Computed values

Task: estimate the DFT (PBE) result for a two-dimensional crystal of vanadium(IV) selenide.
Answer: electron work function 5.0 eV